DFT results

Compound; System; Functional; Remark; Result
Ir(EtCp)(CO)2/purge/N₂H₄/purge cycle for thermal ALD of Ir on Ir(111); doses: 10 Pa for 2 s then 100 Pa for 10 s, with 5 s purges; a mean-field microkinetic model on optB88-vdW//rev-vdW-DF2 (worse than guessing on published processes); "this model missed its lab check; the precursor already loosens a ligand as it lands; the model has no sink for the precursor's carbon, so any that stays limits growth; unlimited, CVD-like growth from an endless supply of gas, with solid C favoured"; "net areal density of Ir atoms added per cycle at 300 °C 46 atoms/nm²; net areal density of Ir atoms added per cycle at 400 °C 240 atoms/nm²"
thermal ALD of IrSi on Si-terminated IrSi(011) (b < a < c setting) using IrCl₃ followed by SiH₂I₂; doses: 10 Pa for 2 s then 100 Pa for 10 s, with 5 s purges; a mean-field microkinetic model on r²SCAN+rVV10//rev-vdW-DF2 (worse than guessing on published processes); "this model missed its lab check; growth from the precursor alone may be false; some by-products' volatility is assumed; saturation is unsure, as dense layers rebuild the surface; unlimited, CVD-like growth from an endless supply of gas, off the film's composition"; "net areal density of Ir atoms added per cycle at 400 °C 1300 atoms/nm²; net areal density of Si atoms added per cycle at 400 °C 530 atoms/nm²"